{"formula": "Cl3HRb4", "sg": "P4/mmm, #123", "case": "Se replacing Cl (site 1 of 2), substituted fraction x = 1/12", "xc": "PBE+D3(BJ)", "total spin moment per cell [μB]": 1.001, "maximum atom-resolved spin moment [μB]": 0.313}
{"formula": "ordered Ge0.75Si0.25O2", "sg": "C2, #5", "case": "In replacing Ge (site 2 of 2), substituted fraction x = 1/6", "xc": "DFT (PBE)", "total spin moment per cell [μB]": 1, "maximum atom-resolved spin moment [μB]": 0.327}
{"formula": "ordered Sc0.75Al0.25N", "sg": "Cmmm, #65", "case": "neutral Al vacancy defect, supercell size: 32 atoms", "xc": "r2SCAN meta-GGA", "remark": "doubtful", "total spin moment per cell [μB]": 0.983}
{"formula": "CdMgSSe", "sg": "P3m1, #156", "case": "Sb replacing Mg, substituted fraction x = 1/9", "xc": "DFT (PBEsol)", "remark": "doubtful: the moment doesn't fit the electron count, so bands are partly filled on this k-mesh", "total spin moment per cell [μB]": 0.747, "maximum atom-resolved spin moment [μB]": 0.159}